Calculated properties

rev-vdW-DF2 run on elementary step cyclo[CH(SiI3)CHCHCHCH]* → cyclo[CH(SiI2)CHCHCHCH]* + I* on the Co/Si-terminated CoSi2(110) surface (remark: DFT didn't follow the whole path) finished: transition-state I–Si bond length for the bond being broken = 2.57 angstrom, absolute value of the transition-state imaginary frequency, frozen slab = 32 cm-1, q_ads(TS), net Bader charge = -1.14 e, ZPVE correction to the forward barrier height = -0.03 eV